## tetragonal Ga4Si2SeS in I-4, no. 82
PET-OMat-S (machine-learned potential) results
Voigt–Reuss–Hill shear modulus: 36.40 GPa
Hill-averaged Young's modulus: 90.06 GPa
maximum zone-centre phonon frequency ω_max of the modelled cell: 396.8 cm^-1
E_mix (ref. Ga2SiS and Ga2SiSe, both I-42d): 2.922 meV atom⁻¹
Poisson's ratio from the Hill-averaged bulk and shear moduli: 0.237
longitudinal sound velocity v_l (polycrystalline): 5.138 km s⁻¹

## Ni4Cu in C2/m
PET-OMat-S (machine-learned potential) results
Voigt–Reuss–Hill shear modulus: 82.64 GPa
Hill-averaged Young's modulus: 217.1 GPa
Poisson's ratio from the Hill-averaged bulk and shear moduli: 0.314
longitudinal sound velocity v_l (polycrystalline): 5.794 km s⁻¹
transverse acoustic velocity v_T in polycrystalline form: 3.020 km s⁻¹
Debye temperature Θ_D from the average sound velocity: 453.2 K

## monoclinic CaMgCu4Si2Se6Te2 in Cm, no. 8
PET-OMat-S (machine-learned potential) results
Voigt–Reuss–Hill shear modulus: 17.87 GPa
Hill-averaged Young's modulus: 47.41 GPa
maximum zone-centre phonon frequency ω_max of the modelled cell: 392.9 cm^-1
E_mix (ref. MgCu2SiSe3Te and CaCu2SiSe3Te, both Cm): 10.67 meV atom⁻¹
Poisson's ratio from the Hill-averaged bulk and shear moduli: 0.327
longitudinal sound velocity v_l (polycrystalline): 3.839 km s⁻¹

## tetragonal ZrGeO4 in P4/nbm, no. 125
SevenNet-l3i5 (machine-learned potential) results
Voigt–Reuss–Hill shear modulus: 71.43 GPa
Hill-averaged Young's modulus: 193.9 GPa
maximum zone-centre phonon frequency ω_max of the modelled cell: 747.9 cm^-1
Poisson's ratio from the Hill-averaged bulk and shear moduli: 0.357
longitudinal sound velocity v_l (polycrystalline): 7.399 km s⁻¹
transverse acoustic velocity v_T in polycrystalline form: 3.486 km s⁻¹

## TaNbIn in I4mm
PET-OMAD-S (machine-learned potential) results
Voigt–Reuss–Hill shear modulus: 50.77 GPa
Hill-averaged Young's modulus: 136.1 GPa
elastic stiffness c11: 188.3 GPa
elastic stiffness c12: 162.4 GPa
elastic stiffness c13: 97.17 GPa
elastic stiffness c33: 194.4 GPa

## rhombohedral NiAgCu2 in R3m, no. 160
MACE-MPA-0 (machine-learned potential) results
Voigt–Reuss–Hill shear modulus: 42.52 GPa
Hill-averaged Young's modulus: 114.6 GPa
elastic stiffness c11: 208.2 GPa
elastic stiffness c12: 103.5 GPa
elastic stiffness c13: 75.49 GPa
elastic stiffness c33: 203.0 GPa

## triclinic Pd4Ge4Se3S in P1, no. 1
PET-OMat-S (machine-learned potential) results
Voigt–Reuss–Hill shear modulus: 42.67 GPa
Hill-averaged Young's modulus: 111.7 GPa
maximum zone-centre phonon frequency ω_max of the modelled cell: 291.3 cm^-1
E_mix (ref. PdGeS and PdGeSe, both Pca21): 5.837 meV atom⁻¹
Poisson's ratio from the Hill-averaged bulk and shear moduli: 0.309
longitudinal sound velocity v_l (polycrystalline): 4.611 km s⁻¹

## trigonal Ca3Mg4Y2 in P-3m1, no. 164
PET-OMAD-S (machine-learned potential) results
Voigt–Reuss–Hill shear modulus: 15.34 GPa
Hill-averaged Young's modulus: 39.21 GPa
elastic stiffness c11: 61.03 GPa
elastic stiffness c12: 18.42 GPa
elastic stiffness c13: 11.38 GPa
elastic stiffness c33: 61.42 GPa

## tetragonal TaW5Pt2 in P-4m2, no. 115
EAM (force field) results
Voigt–Reuss–Hill shear modulus: 116.8 GPa
Hill-averaged Young's modulus: 306.2 GPa
maximum zone-centre phonon frequency ω_max of the modelled cell: 273.1 cm^-1
E_mix (ref. W3Pt and Ta3Pt, both Pm-3n): -9.798 meV atom⁻¹
Poisson's ratio from the Hill-averaged bulk and shear moduli: 0.311
longitudinal sound velocity v_l (polycrystalline): 4.805 km s⁻¹

## monoclinic TiTa2W2Mo4 in C2/m, no. 12
EAM (force field) results
Voigt–Reuss–Hill shear modulus: 104.5 GPa
Hill-averaged Young's modulus: 272.8 GPa
Poisson's ratio from the Hill-averaged bulk and shear moduli: 0.305
longitudinal sound velocity v_l (polycrystalline): 5.332 km s⁻¹
transverse acoustic velocity v_T in polycrystalline form: 2.823 km s⁻¹
Debye temperature Θ_D from the average sound velocity: 370.2 K

## rhombohedral Ba2SrLa4O9 in R3, no. 146
MACE-MPA-0 (machine-learned potential) results
Voigt–Reuss–Hill shear modulus: 28.82 GPa
Hill-averaged Young's modulus: 77.76 GPa
elastic stiffness c11: 140.7 GPa
elastic stiffness c12: 75.58 GPa
elastic stiffness c13: 47.36 GPa
elastic stiffness c33: 152.2 GPa

## Mn4NiPd5Cu2 in I4/mmm
MACE-MPA-0 (machine-learned potential) results
Voigt–Reuss–Hill shear modulus: 35.04 GPa
Hill-averaged Young's modulus: 97.32 GPa
maximum zone-centre phonon frequency ω_max of the modelled cell: 222.9 cm^-1
Poisson's ratio from the Hill-averaged bulk and shear moduli: 0.389
longitudinal sound velocity v_l (polycrystalline): 4.614 km s⁻¹
transverse acoustic velocity v_T in polycrystalline form: 1.970 km s⁻¹

## Cd4ZnS4Te in Imm2
PBEsol results
Voigt–Reuss–Hill shear modulus: 17.79 GPa
Hill-averaged Young's modulus: 48.51 GPa
Poisson's ratio from the Hill-averaged bulk and shear moduli: 0.363
longitudinal sound velocity v_l (polycrystalline): 4.034 km s⁻¹
transverse acoustic velocity v_T in polycrystalline form: 1.870 km s⁻¹

## rhombohedral KIBr2 in R-3m, no. 166
SevenNet-0 (machine-learned potential) results
Voigt–Reuss–Hill shear modulus: 0.78 GPa
Hill-averaged Young's modulus: 2.24 GPa
elastic stiffness c11: 5.23 GPa
elastic stiffness c12: 3.76 GPa
elastic stiffness c13: 5.97 GPa
elastic stiffness c33: 15.11 GPa

## orthorhombic CsKAgSb in Ama2, no. 40
PET-OMat-S (machine-learned potential) results
Voigt–Reuss–Hill shear modulus: 6.37 GPa
Hill-averaged Young's modulus: 16.63 GPa
Poisson's ratio from the Hill-averaged bulk and shear moduli: 0.306
longitudinal sound velocity v_l (polycrystalline): 2.339 km s⁻¹
transverse acoustic velocity v_T in polycrystalline form: 1.238 km s⁻¹
Debye temperature Θ_D from the average sound velocity: 120.3 K

## Rb2NaAs in P63/mmc
MACE-MPA-0 (machine-learned potential) results
Voigt–Reuss–Hill shear modulus: 7.25 GPa
Hill-averaged Young's modulus: 17.97 GPa
elastic stiffness c11: 28.74 GPa
elastic stiffness c12: 12.47 GPa
elastic stiffness c13: 6.95 GPa
elastic stiffness c33: 10.20 GPa

## Cd10S2Te3Se5 in Pm
Stillinger-Weber (force field) results
Voigt–Reuss–Hill shear modulus: 27.88 GPa
Hill-averaged Young's modulus: 70.70 GPa
maximum zone-centre phonon frequency ω_max of the modelled cell: 348.8 cm^-1
E_mix (ref. Cd5STe4 and Cd5SSe4, both Cm): 9.257 meV atom⁻¹
Poisson's ratio from the Hill-averaged bulk and shear moduli: 0.268
longitudinal sound velocity v_l (polycrystalline): 3.943 km s⁻¹

## tetragonal CaRu4Ge6 in I-42m, no. 121
MACE-MPA-0 (machine-learned potential) results
Voigt–Reuss–Hill shear modulus: 57.22 GPa
Hill-averaged Young's modulus: 149.1 GPa
elastic stiffness c11: 196.7 GPa
elastic stiffness c12: 61.68 GPa
elastic stiffness c13: 102.7 GPa
elastic stiffness c33: 221.4 GPa

## In3Ga3As2Sb4 in Cm
SevenNet-l3i5 (machine-learned potential) results
Voigt–Reuss–Hill shear modulus: 16.90 GPa
Hill-averaged Young's modulus: 44.42 GPa
Poisson's ratio from the Hill-averaged bulk and shear moduli: 0.314
empirical Vickers hardness estimate: 2.552 GPa

## hexagonal Ta2RuFe3 in P6_3/mmc, no. 194
MACE-MPA-0 (machine-learned potential) results
Voigt–Reuss–Hill shear modulus: 66.14 GPa
Hill-averaged Young's modulus: 179.1 GPa
elastic stiffness c11: 297.5 GPa
elastic stiffness c12: 153.1 GPa
elastic stiffness c13: 151.3 GPa
elastic stiffness c33: 333.0 GPa

## monoclinic K3LaF6 in C2/m, no. 12
PBEsol results
Voigt–Reuss–Hill shear modulus: 11.16 GPa
Hill-averaged Young's modulus: 29.61 GPa
Poisson's ratio from the Hill-averaged bulk and shear moduli: 0.326
longitudinal sound velocity v_l (polycrystalline): 3.781 km s⁻¹
transverse acoustic velocity v_T in polycrystalline form: 1.921 km s⁻¹

## tetragonal Ga6AlN7 in I-4m2, no. 119
SevenNet-l3i5+D3(BJ) (machine-learned potential) results
Voigt–Reuss–Hill shear modulus: 92.32 GPa
Hill-averaged Young's modulus: 236.7 GPa
elastic stiffness c11: 337.1 GPa
elastic stiffness c12: 57.12 GPa
elastic stiffness c13: 147.9 GPa
elastic stiffness c33: 245.8 GPa

## hexagonal Zr3Ni2PdAl3 in P-62m, no. 189
PET-OMat-S (machine-learned potential) results
Voigt–Reuss–Hill shear modulus: 44.11 GPa
Hill-averaged Young's modulus: 118.7 GPa
elastic stiffness c11: 189.4 GPa
elastic stiffness c12: 70.51 GPa
elastic stiffness c13: 121.6 GPa
elastic stiffness c33: 142.7 GPa

## Y2AgSe in Cmcm
PET-OMat-S (machine-learned potential) results
Voigt–Reuss–Hill shear modulus: 30.10 GPa
Hill-averaged Young's modulus: 78.93 GPa
Poisson's ratio from the Hill-averaged bulk and shear moduli: 0.311
longitudinal sound velocity v_l (polycrystalline): 4.234 km s⁻¹
transverse acoustic velocity v_T in polycrystalline form: 2.216 km s⁻¹
Debye temperature Θ_D from the average sound velocity: 253.4 K

## orthorhombic SrPt2In3 in Cmcm, no. 63
PET-MAD-S 1.6 (machine-learned potential) results
Voigt–Reuss–Hill shear modulus: 30.21 GPa
Hill-averaged Young's modulus: 80.81 GPa
Poisson's ratio from the Hill-averaged bulk and shear moduli: 0.338
longitudinal sound velocity v_l (polycrystalline): 3.500 km s⁻¹
transverse acoustic velocity v_T in polycrystalline form: 1.733 km s⁻¹
Debye temperature Θ_D from the average sound velocity: 204.8 K

## tetragonal BaMg2AgGa in I4mm, no. 107
MACE-MPA-0 (machine-learned potential) results
Voigt–Reuss–Hill shear modulus: 17.38 GPa
Hill-averaged Young's modulus: 44.51 GPa
elastic stiffness c11: 52.08 GPa
elastic stiffness c12: 19.90 GPa
elastic stiffness c13: 28.04 GPa
elastic stiffness c33: 48.18 GPa

## hexagonal Zr3Ir2PdAl3 in P-62m, no. 189
MACE-MPA-0 (machine-learned potential) results
Voigt–Reuss–Hill shear modulus: 47.85 GPa
Hill-averaged Young's modulus: 130.6 GPa
elastic stiffness c11: 235.6 GPa
elastic stiffness c12: 114.0 GPa
elastic stiffness c13: 151.5 GPa
elastic stiffness c33: 160.6 GPa

## MnFeCo4Ni8 in Cm
PET-OMat-S (machine-learned potential) results
Voigt–Reuss–Hill shear modulus: 91.75 GPa
Hill-averaged Young's modulus: 230.9 GPa
maximum zone-centre phonon frequency ω_max of the modelled cell: 290.3 cm^-1
E_mix (ref. FeCo2Ni4 and MnCo2Ni4, both R3m): 1.553 meV atom⁻¹
Poisson's ratio from the Hill-averaged bulk and shear moduli: 0.259
longitudinal sound velocity v_l (polycrystalline): 5.629 km s⁻¹

## orthorhombic Ag2Cu4BiAsSe8 in Amm2, no. 38
PET-OMat-S (machine-learned potential) results
Voigt–Reuss–Hill shear modulus: 13.79 GPa
Hill-averaged Young's modulus: 38.12 GPa
maximum zone-centre phonon frequency ω_max of the modelled cell: 197.3 cm^-1
E_mix (ref. AgCu2AsSe4 and AgCu2BiSe4, both I-42m): 9.192 meV atom⁻¹
Poisson's ratio from the Hill-averaged bulk and shear moduli: 0.382
longitudinal sound velocity v_l (polycrystalline): 3.515 km s⁻¹

## monoclinic InRhF6 in C2/m, no. 12
rVV10 results
Voigt–Reuss–Hill shear modulus: 21.87 GPa
Hill-averaged Young's modulus: 57.04 GPa
Poisson's ratio from the Hill-averaged bulk and shear moduli: 0.304

## In3GaTe2Se2 in Pm
rVV10 results
Voigt–Reuss–Hill shear modulus: 12.80 GPa
Hill-averaged Young's modulus: 32.75 GPa
Poisson's ratio from the Hill-averaged bulk and shear moduli: 0.280

## tetragonal U2Ir2Ga in P4/mbm, no. 127
MACE-MPA-0 (machine-learned potential) results
Voigt–Reuss–Hill shear modulus: 35.74 GPa
Hill-averaged Young's modulus: 99.25 GPa
elastic stiffness c11: 181.1 GPa
elastic stiffness c12: 124.1 GPa
elastic stiffness c13: 135.5 GPa
elastic stiffness c33: 182.6 GPa